First-principles data

rev-vdW-DF2 run on reaction Ti(N(CH3)2)(Cp)* → Ti(N(CH3)2)* + (Cp)* on Al-terminated γ-TiAl(110) (remark: this method missed its lab check) finished: activation barrier from the adsorbed reactant = 2.07 eV
HSE06 hybrid DFT run on low quartz (SiO2), N replacing O neighboring Ge replacing Si, charge +1, spin 1, about C1 symmetry, nucleus: Si with 3 O at 1.58 Å and 1 N at 1.81 Å, 1.81 Å from the atom with the most spin finished: net spin on the atom (in its Voronoi cell) = -0.007 electrons, net s spin on the atom (in its PAW sphere) = -0.005 electrons, net p spin on the atom (in its PAW sphere) = -0.014 electrons, net d spin on the atom (in its PAW sphere) = -0.001 electrons
HSE06 hybrid DFT run on 4H-SiC (P63mc), B on Si's site next to O on C's site, 4H polytype, charge 0, spin 1/2, on the hexagonal site of C and the quasi-cubic site of Si, about Cs symmetry, nucleus: B with 3 C at 1.65 Å, part of the defect and with the most spin (remark: in a test radical the isotropic part was over 25% off the all-electron value) finished: isotropic ¹¹B hyperfine coupling a = 34.1 MHz, axial ¹¹B hyperfine coupling b (A∥ = a + 2b) = 17.7 MHz
ωB97M-V//ωB97X-D3(BJ) run on gas-phase dissociation MoCl3(OMe)⁻ → MoCl2(OMe) + Cl⁻ (remark: not checked against measurements) finished: dissociation energy at 0 K = 2.22 eV
r2SCAN with semicore states run on amorphous InGaZnO4 of low density (5.24 g/cm³), O atom (bonded to 1 Ga and 2 Zn at 1.82 to 2.07 Å), defect-free, quenched sample 6 (remark: such values missed their lab check; a learned potential made the glass) finished: quadrupole coupling C_Q of ¹⁷O = 4.57 MHz
r2SCAN meta-GGA run on zincblende Si0.5Ge0.5, interstitial Mn, ordered alloy, ground-state structure in each charge state (remark: the spin is unsure; not checked against measurements) finished: relaxation volume (charge 0) = 5.0 Å³, slope of the formation energy with tensile biaxial strain in the (001) plane (charge 0) = -34 meV/%, slope of the formation energy with tensile strain under uniaxial stress along [110] (charge 0, minimum over orientations) = -25 meV/%, slope of the formation energy with tensile strain under uniaxial stress along [110] (charge 0, maximum over orientations) = -8 meV/%
r2SCAN+rVV10//rev-vdW-DF2 run on dissociation of adsorbed COOH into adsorbed CO and OH on the Si-terminated CoSi2(111) surface (remark: not checked against measurements) finished: reaction energy (each species adsorbed separately) = -0.81 eV
r2SCAN meta-GGA run on PtAl2 (Fm-3m), fluorite structure, (001)[100] shear, other stress components relaxed (remark: not checked against measurements; in r2SCAN an instability sets in before the peak) finished: engineering shear strain at the peak stress = 9.6 %